Calculated properties

transition-state theory on r2SCAN+rVV10 predicts that the reaction SiMe3(NHSiMe3) → C6H18NSi2* + H* (by C-H scission, with the H going to the surface's N; SiMe3(NHSiMe3) = hexamethyldisilazane) on bare TiN(100) (1.16 nm² cell, gas at 10 Pa) (remark: this method missed its lab check on sticking probabilities; the product can fall back, so it assumes a further step that takes 1 s; with estimated vibrations) has a log10 of the net rate per site in s⁻¹ at 150 °C, ignoring competing reactions of -11.6, a log10 of the net rate per site in s⁻¹ at 250 °C, ignoring competing reactions of -12.0, a log10 of the net rate per site in s⁻¹ at 350 °C, ignoring competing reactions of -12.3 and a log10 of the net rate per site in s⁻¹ at 450 °C, ignoring competing reactions of -12.4.
transition-state theory on r2SCAN+rVV10 gives the reaction Al-N + NH3 → Al-NH2 + H-N of one molecule with one Al-N bond in glassy AlN (one representative scissile bond (1.84 Å), attacked Al centre bound to 4 N, leaving-group N bound to 4 Al at 85°, 126° and 129° to the scissile bond) (remark: not checked against measurements; a learned potential made the glass; other bonds change too; may be several orders of magnitude too high; the search is unsure in glasses with a metal; the attacked bond doesn't fully break; no tunnelling or back reaction) a log₁₀ of the elementary-step rate constant in s⁻¹ once the molecule has reached the bond, at 25 °C of 2.7.